Calculated properties

cubic Laves phase MgZn2 | PW91 | density of states within about 0.2 eV of the Fermi level: 0.217 states/eV per atom
simple cubic Sn | PBEsol (remark: doubtful) | density of states within about 0.2 eV of the Fermi level: 0.572 states/eV per atom | mean Fermi velocity: 13.45 10⁵ m/s
Tl4C3 [R-3m] | LDA | density of states within about 0.2 eV of the Fermi level: 0.177 states/eV per atom | shear modulus (Hill average): 33.82 GPa | Young's modulus (Hill average): 89.59 GPa | elastic constant C11: 157.0 GPa | elastic constant C12: 85.02 GPa | elastic constant C13: 46.42 GPa
KHgI3 [Pm-3m] | LAK | density of states within about 0.2 eV of the Fermi level: 0.217 states/eV per atom
HfZrNbN3 [P3m1], +1% isotropic strain within the (0001) plane | PBE | density of states within about 0.2 eV of the Fermi level: 0.365 states/eV per atom | energy relative to the unstrained cell: 3.121 meV/atom | mean in-plane stress, positive in tension: 4.245 GPa
Ga4Sn3Pb [I-42m], at 1 GPa | revPBE+D3(BJ) (remark: doubtful) | density of states within about 0.2 eV of the Fermi level: 0.481 states/eV per atom
Ag2In2Si [Cm] | AM05 (remark: doubtful: the k-mesh, or the interpolation on it, may be too coarse) | density of states within about 0.2 eV of the Fermi level: 0.364 states/eV per atom
NiSn [Pnma] | PBEsol | density of states within about 0.2 eV of the Fermi level: 0.287 states/eV per atom